Calculated properties

r²SCAN+U gives rhombohedral Cd2FeSbO6 [R3] an energy above hull (E_hull) of 0.0 meV/atom, a crystallographic density Dx of 6.69 g/cc and an energy of formation including the spin-orbit interaction of -1.592 eV atom⁻¹.